Computed values

* ordered Hf$_{0.5}$Zr$_{0.5}$O$_{2}$ (Pc), N–Si complex (N$_{O}$–Si$_{Hf}$), polar orthorhombic phase, Hf and Zr in alternate (001) planes, charge +3, at a 3-fold site of O, C1 symmetry, atom: the defect's N, with 2 O and 1 Si as neighbours: DFT (r2SCAN) Einstein frequency along the stiffest axis (all other atoms fixed) 806 cm^-1, single-atom vibrational frequency along the axis of intermediate stiffness with all other atoms frozen 599 cm^-1, lowest vibrational wavenumber from the single-atom partial Hessian (all other atoms frozen) 563 cm^-1
* Hf$_{0.5}$Zr$_{0.5}$O$_{2}$:Zn (Pca2₁, 3.12% cation-site substitution, 1.56% of O sites vacant for charge balance), (111) film, 0% biaxial strain, Zr$_{16}$Hf$_{15}$ZnO$_{63}$ SQS cell, homogeneous polarization switching via Pbcm with O crossing the cation planes: DFT (PBEsol) (remark: not checked against measurements) polarization reversal barrier 145.7 meV per formula unit, energy difference between the reversed and initial states at fixed dopant positions 0.6 meV per formula unit, c-axis spontaneous polarization, half the polarization change on switching 66.4 μC/cm2
* gas-phase dissociative electron attachment e⁻ + Co(EtCp)(OH) → Co(EtCp) + OH⁻: B2GP-PLYP-D3(BJ)//ωB97X-D3(BJ) (remark: not checked against measurements) thermodynamic threshold (T = 0 K) 2.20 eV
* Pca2₁ ZrO$_{2}$ with 6.25% Al on cation sites and compensating vacancies on 1.56% of O sites, dopants filling adjacent cation planes perpendicular to the b axis in turn, zero stress, Zr$_{30}$Al$_{2}$O$_{63}$ supercell, homogeneous switching via Pbcm with O atoms crossing the cation planes: r²SCAN+rVV10 (remark: this method missed its lab check; real films switch at far lower fields) E$_{c}$ (intrinsic, max. path slope, forward) 13.5 MV/cm, intrinsic coercive field from max. dE/dP along the path, backward switching 15.5 MV/cm
* zinc-blende GaSb (F-43m), Ti on Ga's site, in its lowest form at each charge: DFT (r2SCAN) (remark: not checked against measurements) principal value of the isotropic elastic dipole tensor, P, for q = -1 and E$_{F}$ = E$_{VBM}$ (positive = expansive) 2.7 eV
* a free-standing (-111) film of 6 cation layers cut from monoclinic (P21/c) ZrO2, bare, doped with 1 Sn for Zr per 44 Å² cell, dopants in the second cation layer: LDA on r²SCAN+rVV10 geometries (remark: not checked against measurements) solution energy (taking up rutile SnO2 and giving off monoclinic ZrO2) 0.440 eV per Sn, doping-induced change in the vacuum level difference (dopant-side surface minus opposite surface) -0.01 eV
* amorphous oxide of Ga and Zn in the atomic ratio 5:1, O atom (neighbours Ga at 1.89 Å (which has 4 O), Ga at 1.93 Å (4 O), Ga at 1.94 Å (4 O); 2.22 Å from the defect) at an O vacancy (charge +2; the missing O was bonded to 3 Ga; nearest metals Ga at 2.2 Å, Ga at 2.3 Å, Ga at 2.4 Å, Ga at 2.9 Å and Ga at 3.3 Å): r²SCAN with half a core hole (remark: such values missed their lab check; a learned potential made the glass) chemical shift of the O K absorption edge onset vs. the same atom with the defect absent 0.31 eV, O K-edge XANES centroid shift (same atom, with defect minus without) -0.51 eV
* rutile GeO$_{2}$ (P4$_{2}$/mnm), As–H complex (As$_{Ge}$–H$_{i}$), charge +1, spin 1/2, about C1 symmetry, nucleus: O with 2 Ge at 1.88 to 1.89 Å and 1 As at 1.92 Å, 1.92 Å from the atom with the most spin: hybrid DFT (HSE06) (remark: this charge is never the stable one) Fermi contact hyperfine coupling a$_{iso}$ of ¹⁷O -118 MHz, uniaxial hyperfine constant b of the oxygen-17 nucleus (A∥ = a + 2b) -14.1 MHz, ¹⁷O C$_{Q}$ 8.18 MHz, η$_{Q}$ 0.31, Voronoi spin population of the atom 0.088 electrons, N$_{s}$↑ − N$_{s}$↓ in the atom's PAW sphere 0.013 electrons